Simulation summary

beta-Si3N4, silver replacing silicon, charge +1, spin 2, about Cs symmetry, nucleus: Si with 4 N at 1.71 to 1.76 Å, 1.76 Å from the atom with the most spin, the higher in axial coupling's size of 2 such | PBEsol on HSE06 geometries (remark: the ground state is unsure) | spin-up minus spin-down electron count in the atom's Voronoi cell: 0.011 electrons
reaction SiIN(C(CH3)(NCH3))(CH3)* → Me-amd* + SiI* on Sc/Si-terminated ScSi(010) (axes c < a < b), Me-amd: N,N'-dimethylacetamidinate | harmonic transition-state theory on RPBE//rev-vdW-DF2 (remark: the path may rise further; the barrier may be far too high, as the path may not begin at the reactant's lowest pose; only an estimate, as no saddle converged; further bonds break past the saddle) | log10 of the forward rate constant in s⁻¹ at 200 °C: -0.9 | log10 of the forward rate constant in s⁻¹ at 300 °C: 1.4 | log10 of the forward rate constant in s⁻¹ at 400 °C: 3.1 | base-10 logarithm of the per-site reverse rate constant in s⁻¹ at 300 °C and unit coverages: -15.3
the reaction Al(N(CH3)2)2* + ZrCpCl3* → Al(N(CH3)2)2Cl* + ZrCpCl2* on Al-terminated D023-ZrAl3(110) | rev-vdW-DF2 (remark: this method puts whole depositions too far uphill) | reaction energy with each species adsorbed separately: -0.59 eV
amorphous In-Ga-O with In:Ga = 1:5, Ga atom (bonded to 6 O at 1.94 to 2.15 Å), defect-free, melt-quenched sample 7 | r²SCAN (remark: such values missed their lab check; a learned potential made the glass) | C_Q(⁷¹Ga): 10.5 MHz | electric field gradient asymmetry parameter: 0.77
bilayer of H-MoSTe (Te-Mo-S from the bottom) on H-MoSTe (S-Mo-Te from the bottom) in AbA BaB stacking, stacking written from the bottom layer up, anion sites capitalized | r2SCAN+rVV10 (remark: not checked against measurements) | vertical distance between the nearest atomic planes of adjacent layers: 3.628 Å | in-plane rigid-layer mode frequency: 18.8 cm⁻¹ | rigid-layer compressional mode frequency: 28.2 cm⁻¹
m-HfO2, sulfur replacing oxygen neighboring an oxygen-site vacancy, charge +1, spin 1/2, on the O site with 3 Hf at a mean 2.08 Å and the O site with 3 Hf at a mean 2.08 Å, about C1 symmetry, nucleus: Hf with 6 O at 2.04 to 2.22 Å, with the most spin | DD-PBE0 on HSE06 geometries | spin-up minus spin-down electron count in the atom's Voronoi cell: 0.227 electrons
O vacancy near the interface of SiO2 on Si-strained Si0.75Ge0.25(001), 5.7 Å into the amorphous SiO2 from interface 1, total charge 0, reaction: Si-Si + NH3 → Si-NH2 + H-Si | HISS (remark: one path at one site in one model; an end point may not be fully relaxed; may include a change elsewhere in the stack; not checked against measurements) | reverse energy barrier: 2.44 eV
gas-phase adduct of Rh(NH2)3F3 with NH3 preceding protonolysis to Rh(NH2)4F2 and HF, doublet state | ωB97X-D3(BJ) (remark: spin-contaminated) | hydrogen–fluorine distance for the bond that the reaction forms: 2.04 Å | Mayer bond order of the H–F bond formed in the reaction: 0.05
antiferrodistortive SrTiO3, rhodium replacing titanium, total magnetic moment 2 μB for q = +1 and 1 μB for q = 0 | r²SCAN (remark: depends on the cell's size; may include a distortion of the host itself; such energies were too low in their lab check) | vertical emission energy for recombination of a conduction band electron with the defect in charge state +1: 0.98 eV | vertical absorption energy for exciting a valence band electron to the defect at charge +1: 1.32 eV
rhombohedral Bi2Te3 (space group R-3m, #166), zinc interstitial defect | r2SCAN+rVV10 with HSE06 band edges + a hydrogenic model with r2SCAN's band mass (remark: a lower state may be missing; spin-orbit coupling matters here, and is left out; this method missed its lab check) | (1+/2+) CTL above the VBM: 0.84 eV | (1+/2+) CTL below the CBM: 0.00 eV | (0/1+) CTL above the VBM: 0.84 eV | (0/1+) CTL below the CBM: 0.00 eV
the third transition state in the aqueous cleavage of the Si-O bond of SiF3-OSi(OH)3 (a cluster model of SiO2) by water (helped by F⁻), 3 further explicit waters, etchant at 1 mol/L, associative path; at this point: H transfer | B3LYP-D4/C-PCM | r(Si–O_leaving): 1.835 Å | unsigned wavenumber of the imaginary mode: 546 cm⁻¹
diamond-cubic Ge (space group Fd-3m), N on Ge's site next to Sn on Ge's site, at the measured lattice, charge +1, C3v symmetry, local vibrational mode: the 2nd highest of 2, 2-fold degenerate | GGA-PBEsol | harmonic vibrational frequency (64-site supercell, single k-point): 390 cm⁻¹
Si2Cl6 adsorbed on the mixed cobalt/silicon-terminated (100) face of CoSi already carrying 20.5 cobalt adatoms per square nanometer, surface cell area 1.17 nm² | rev-vdW-DF2 (remark: it may split as it lands) | q_ads (Bader): -0.16 e | adsorption-induced work function shift Δφ: -0.84 eV | largest harmonic frequency of the adsorbed species: 560 cm⁻¹
reaction MoI4* → MoI3* + I* on Si-terminated tetragonal MoSi2(112) precovered with 4.0 N(CH3)2 per nm², surface cell area 1.24 nm² | r2SCAN+rVV10//rev-vdW-DF2 (remark: the same calculation in rev-vdW-DF2 missed its lab check on clean surfaces' barriers; it may split as it lands; the saddle has no imaginary mode on a rigid slab; the layer rearranges into a higher form than its reference, and a lower one may exist) | forward barrier E_a,fwd, referenced to the adsorbed reactant: 0.59 eV
Sn-substituted BAs (F-43m, B-site dopant fraction 6.25%, dopant concentration 2.3×10²¹ cm⁻³), regularly spaced neutral dopants, constrained to the pristine r2SCAN cell | r²SCAN (remark: the same calculation in HSE06 missed its lab check) | Δm*_opt/m*_opt due to SOC (rigid-band undoped host, same electron count): 0.0 %
inward O diffusion step at the Ti5Si3(0001) surface terminated by Si and Ti, 2.1 O atoms per nm², from the lowest-energy adsorption site to the lowest-energy subsurface site at depth ≤ 2.15 Å | r2SCAN+rVV10 + harmonic transition-state theory on rescaled rev-vdW-DF2 geometries and vibrations (remark: not checked against measurements; the slab may have a lower magnetic state) | log₁₀(k/s⁻¹) at 200 °C: -0.8 | log₁₀(k/s⁻¹) at 300 °C: 1.6 | log₁₀(k/s⁻¹) at 400 °C: 3.3
amorphous In-Ga-Zn-O (In:Ga:Zn = 3:2:1), Ga atom (bonded to 4 O; 3.58 Å from the defect) at an O vacancy holding one H (charge -1; as H on metal; the missing O was bonded to 2 In and 2 Ga; nearest metals Ga at 1.7 Å, Ga at 1.9 Å, In at 2.9 Å, In at 3.4 Å and In at 3.4 Å) | r²SCAN (remark: not checked against measurements; a learned potential made the glass; it may ionize in a larger cell; metals trap two of the electrons, and in HSE06 such forms are almost never as stable as charge +1; includes a lasting rearrangement of the glass; without the cell's charged background, about 0.2 eV higher per unit of positive charge; with the core hole its sign may differ) | initial-state Ga 1s core-level binding energy shift relative to the Ga average in the defect-free film: 0.42 eV | initial-state chemical shift of the Ga 1s XPS binding energy from the same atom's defect-free value: 0.20 eV
TiN (space group Fm-3m, #225), periodically ordered alloy containing 1 Nb_Ti per 8 Ti lattice sites, neutral Ti7NbN8 cell of symmetry Fm-3m, in tension along [100], other stresses relaxed | GGA-PBEsol (remark: not checked against measurements; earlier instabilities weren't tested; the pure host has one before its peak; too small to tell from the k-mesh's error) | relative change in theoretical tensile strength σ_th vs. the pure host: -0.7 %
chromium diffusion along the (10-12)[1-210] symmetric tilt grain boundary in hexagonal close-packed ruthenium | RPBE (remark: the same calculation in r2SCAN missed its lab check) | E_m of the substitutional Cr–Ru vacancy pair along [1-210]: 2.39 eV | E_m of the substitutional Cr–Ru vacancy pair along [10-1-1]: 2.36 eV | Cr interstitial(cy) migration barrier along [1-210]: 0.59 eV
Cd-alloyed rock-salt MgO containing 8 Cd in place of Mg per 16 formula units, single SQS, zero stress, space group P1, pseudocubic axes with a ≤ b ≤ c | PBEsol on r2SCAN+rVV10 geometries (remark: not checked against measurements) | site-averaged aa component of the Cd Born effective charge tensor: 2.31 e | ⟨Z*_bb⟩ of Cd: 2.31 e | Born effective charge along c averaged over all Cd ions: 2.30 e | site-averaged aa component of the Mg Born effective charge tensor: 2.15 e | ⟨Z*_bb⟩ of Mg: 2.15 e | Born effective charge along c averaged over all Mg ions: 2.17 e
bare GaAs (110) slab subjected to −3.0% in-plane strain, neutral Zn atom on Ga's site, 1.27 nm² surface cell | r2SCAN+rVV10 (remark: this method missed its lab check) | ΔE_seg from layer 6 to the surface layer, negative when the atom prefers the surface layer: 0.00 eV | segregation energy from the sixth atomic layer to the second atomic layer, negative if favourable: 0.00 eV | segregation energy from the sixth atomic layer to the third atomic layer, negative if favourable: 0.02 eV | segregation energy from the sixth to the fourth atomic layer, negative if favourable: 0.00 eV
zinc-blende GaSb (space group F-43m), H on Sb's site, neutral, H relaxed off the site, like an interstitial beside a vacancy | GGA-PBEsol (remark: its small supercell probably lowers the symmetry; from a small supercell, whose images affect the defect strongly; the host's gap nearly or wholly closes in this functional; rough, as an atom is too loosely held to be harmonic) | H–Ga bond-stretching force constant (closest Ga atom among the neighbours of H and of its original site): 10.0 eV/Å² | H–Ga stretching force constant for the 2nd nearest Ga atom among the neighbors of H and of its initial site: -0.2 eV/Å² | radial force constant for the 3rd shortest H–Ga contact (counting Ga atoms neighbouring H or its unrelaxed site): -0.2 eV/Å² | longitudinal spring constant between hydrogen and its 4th nearest gallium atom among the neighbors of its relaxed and initial positions: -0.2 eV/Å² | H–Sb stretching force constant for the 2 nearest Sb atoms among the neighbors of H and of its initial site: 0.4 eV/Å²
oxygen vacancy near the HfSiO4/Si(001) interface, 7.4 Å on the HfSiO4 side of interface 2, the lower Si(001)/HfSiO4 interface, site bonded to 1 Hf, 1 Si | HSE06 (remark: one site in one model) | net spin magnetic moment in charge state +2: 0.00 μB | shortest Si–Hf separation across the vacancy, charge state +2: 5.24 Å
pristine Ni(111), ordered monolayer of the carboxylic acid C13H10O2 (R-COOH → RCOO* + ½ H2, R = biphenyl-4-yl), grafting density 3.85 molecules/nm², 2 per simulation cell | optB88-vdW on rev-vdW-DF2 geometries (remark: not checked against measurements; noisy by about 0.05 eV) | substrate work function before coating: 5.39 eV
(101) surface of α-cristobalite SiO2 with 4.9 Q³ silanols/nm², band of the torsion of OH bonded to Hf (one mode per cell) at the reacting site before the step Hf-O-H* + AlMe3 → Hf-O-AlMe2* + CH4 (earlier: HfCl4 binds at O-H and loses Cl as HCl, then H2O replaces the grafted group's Cl with OH, releasing HCl (three times)), cell area 1.6 nm² | GGA-PBEsol (remark: not checked against measurements; less sure, as it couples to atoms that were held; rough, from few k-points) | infrared intensity per cell, sum of the two in-plane polarizations: 11 km/mol
the third transition state in the aqueous cleavage of the Si-O bond of SiF3-OSn(OH)3 (a cluster model of a silicate of Sn) by HF, 3 further explicit waters, etchant at 1 mol/L, associative path; at this point: Si-O forms | ωB97M-V/SMD//B3LYP-D4 | Wiberg index of the scissile Si–O bond to the leaving group: 0.58 | partial charge on the central Si from IAO population analysis: 2.06 e | leaving O atom charge (IAO): -0.83 e | WBI of the forming Si–O bond: 0.05
MoC (space group P-6m2, #187), bismuth diffusion via vacancies, occupying the Mo lattice site, associated with a missing Mo atom | r²SCAN | Bader charge of Bi in the lowest-energy configuration: 0.67 e | Bi magnetic moment in the lowest-energy configuration: 0 μB | relaxation volume Ω_rel of the lowest-energy state: 5.7 Å^3 | nearest bismuth-carbon separation in the lowest-energy state: 2.27 Å | nearest bismuth-molybdenum separation in the lowest-energy state: 2.90 Å
GaN, sulfur replacing nitrogen neighboring a gallium-site vacancy, charge -1, C1 but nearly Cs symmetry, local vibrational mode: the 2nd highest of 4, in a phonon gap | r²SCAN | vibration angle of the defect's S atom with respect to the c-axis: 43 degrees
amorphous In-Zn-O with In:Zn = 1:1, In atom (bonded to 5 O at 2.08 to 2.20 Å), defect-free, melt-quenched sample 7 | HSE06 on r2SCAN geometries (remark: such values missed their lab check, which had only other elements; a learned potential made the glass) | ¹¹⁵In quadrupolar coupling constant C_Q: 308 MHz
amorphous Ga-Zn-O with Ga:Zn = 2:1, Ga atom (bonded to 4 O; 3.29 Å from the defect) at an O vacancy holding two H (charge +2; as one H on metal and a hydroxyl; the missing O was bonded to 2 Ga and 2 Zn; nearest metals Ga at 1.9 Å, Zn at 1.9 Å, Ga at 2.4 Å, Zn at 2.5 Å and Zn at 3.3 Å) | HSE06 on r2SCAN geometries (remark: such values missed their lab check; a learned potential made the glass) | C_Q(⁷¹Ga): 30.8 MHz
amorphous GeSe2, one Ne atom, at one cell's bottleneck, centred 2.06 Å from the nearest atom of the undisturbed glass, closest contact Ne to Se 2.75 Å | r2SCAN on r2SCAN+rVV10 geometries (remark: not checked against measurements; a learned potential made the glass; the top is approximate, as no saddle converged) | activation energy of permeability (peak of the lowest-barrier path across the glass, gas-phase reference): 0.58 eV | overall diffusion barrier along the optimal minimum-energy path (MEP) through the glass, referenced to the lowest-energy site: 0.62 eV
Ni3Si (space group Pm-3m, #221), iridium replacing silicon | r²SCAN | partial charge on iridium from Bader analysis: -0.48 e | magnetic moment on the Ir atom: 0.85 μB | relaxation volume ΔV_rel: 6.1 Å^3 | shortest Ir-Ni interatomic distance: 2.49 Å